interfacial N dangling bond backed by two Si and one Ga, with H added, in Si3N4 on the polar faces of GaN, 1.1 Å deep in a-Si3N4 on Ga-face GaN (0001), interface 1
functional: r2SCAN
remark: one site in one model; shallow levels aren't counted; a lower structure may be missing; a form with H as a separate proton is probably lower
equilibrium defect charge state across the full band gap of GaN: 0.00 e

a Ga dangling bond (backed by three N) with added NH2 near the interface of HfO2 on GaN(0001), 0.7 Å into the GaN from interface 1, the Ga face, (0001), of GaN against HfO2
functional: r2SCAN
remark: one site in one model; shallow levels aren't counted; a lower structure may be missing; the passivant also bonds to other atoms; its depth differs with its charge
equilibrium defect charge state across the full band gap of GaN: 0.00 e